First-principles data

Ta2CaCN2 [P6_3/mmc, no. 194] | DFT (r2SCAN) | volume: 12 Å³ per atom
MnNiCd2O4 [P2/c, no. 13] | r²SCAN+U | volume: 12 Å³ per atom